First-principles data

DFT (PBEsol) run on ZrTaO4 (P-1), Nb substituting for Zr, 1 in 6 finished: density of states within about 0.4 eV of the Fermi level = 0.275 states/eV per atom
GAM run on ZnMoF6 (11-20) (#148), 13.0 Å thick finished: largest spin moment on one atom = 1.863 μB